Calculated properties

- TbFe2B2 (I4/mmm): r²SCAN highest phonon frequency 572 cm-1, mean phonon frequency 309 cm-1, Debye temperature of the mean phonon frequency 593 K, widest phonon gap 22 cm-1, zero point energy 57.5 meV/atom, isochoric specific heat at 298 K 0.346 J/(g K)
- Ba3Mn2IrO9 (R-3m): r²SCAN+U (remark: may be too low, without LO-TO splitting) highest phonon frequency 669 cm-1